Calculated properties

Ga2AlAsTe3 (Cm); DFT (r2SCAN); formation energy -0.4 eV per atom
BaPbGeO₄ (P2₁2₁2₁, orthorhombic); DFT (r2SCAN); formation energy -2.1 eV per atom
Mg₂Ga₂Se₂S₃ (P-3m1, trigonal); r2SCAN+rVV10; formation energy -1.2 eV per atom
Nd₃AgSiS₇ (P6₃, hexagonal); hybrid DFT (HSE06); formation energy -1.7 eV per atom
SnP₂Se₆ (R3, rhombohedral); r2SCAN+rVV10; formation energy -0.2 eV per atom
Zn₈Ge₈MoTe₇O₄₈ (P312, trigonal); r2SCANh; formation energy -1.5 eV per atom
Ca3GeN3 (R-3); DFT (r2SCAN); formation energy -1.0 eV per atom
TiTa₃ intermetallic (Cmmm, orthorhombic); DFT (r2SCAN); formation energy 0.0 eV per atom